Simulation summary

| Crystal | Space group | System | Method | Remark | Result |
|---|---|---|---|---|---|
| alpha-Al₂O₃ | - | Zn–Y defect pair (Zn_Al–Y_Al), charge +2, spin 3/2, about C1 symmetry, nucleus: O with 4 Al at 1.88 to 2.04 Å, 2.45 Å from the atom with the most spin | r2SCAN on HSE06 geometries | the ground state is unsure | quadrupolar coupling constant χ of oxygen-17 -1.22 MHz; Voronoi atomic spin population ρ 0.160 electrons |
| hexagonal La₂O₃ | #164 | H–Zr defect pair (Hᵢ–Zr_La), charge +1, spin 1/2, about C1 symmetry, nucleus: O with 1 Zr at 2.17 Å and 3 La at 2.48 to 2.57 Å, 2.52 Å from the atom with the most spin | r2SCAN on HSE06 geometries | this charge is never the stable one | quadrupolar coupling constant χ of oxygen-17 -0.78 MHz; Voronoi atomic spin population ρ 0.033 electrons |
| monoclinic ZrO₂ | - | Ir atom occupying a Zr lattice site (Ir_Zr), charge +1, spin 1, about C1 symmetry, nucleus: O with 1 Ir at 1.98 Å and 3 Zr at 2.22 to 2.39 Å, 1.98 Å from the atom with the most spin | r2SCAN on HSE06 geometries | the ground state is unsure | quadrupolar coupling constant χ of oxygen-17 -3.90 MHz; Voronoi atomic spin population ρ 0.152 electrons |
| β-Ga₂O₃ | - | Si–Fe defect pair (Si_Ga–Fe_Ga), charge +1, spin 5/2, on the Ga site with 4 O at a mean 1.84 Å and the Ga site with 6 O at a mean 2.00 Å, about Cs symmetry, nucleus: O with 1 Si at 1.65 Å and 1 Fe at 2.10 Å, 2.1 Å from the atom with the most spin | r2SCAN on HSE06 geometries | - | quadrupolar coupling constant χ of oxygen-17 -3.34 MHz; Voronoi atomic spin population ρ 0.073 electrons |
| rutile GeO₂ | #136 | Si–N defect pair (Si_Ge–N_O), charge 0, spin 1/2, about C2v symmetry, nucleus: O with 3 Ge at 1.87 to 1.90 Å, 2.88 Å from the atom with the most spin, mean of 2 alike | r2SCAN on HSE06 geometries | - | quadrupolar coupling constant χ of oxygen-17 7.62 MHz; Voronoi atomic spin population ρ -0.004 electrons |
| zincite (ZnO) | - | Pd atom occupying a Zn lattice site (Pd_Zn), charge -1, spin 1/2, about Cs symmetry, nucleus: O with 3 Zn at 1.90 to 1.95 Å and 1 Pd at 2.11 Å, 2.11 Å from the atom with the most spin, mean of 2 alike | r2SCAN on HSE06 geometries | - | quadrupolar coupling constant χ of oxygen-17 1.07 MHz; Voronoi atomic spin population ρ 0.058 electrons |
| sinoite (Si₂N₂O) | - | O–Al defect pair (O_N–Al_Si), charge -1, spin 1/2, about C1 symmetry, nucleus: O with 1 Si at 1.59 Å and 1 Al at 1.74 Å, part of the defect, 2.73 Å from the atom with the most spin | r2SCAN on HSE06 geometries | this charge is never the stable one | quadrupolar coupling constant χ of oxygen-17 -3.12 MHz; Voronoi atomic spin population ρ 0.000 electrons |
| anatase (TiO₂) | - | vanadium atom occupying a Ti lattice site, charge +2, spin 1/2, about C1 symmetry, nucleus: O with 3 Ti at 1.91 to 2.00 Å, 2.72 Å from the atom with the most spin, mean of 2 alike | PBEsol on HSE06 geometries | a lower, rearranged state exists; the sign means little, as η is near 1 | quadrupolar coupling constant χ of oxygen-17 -1.01 MHz |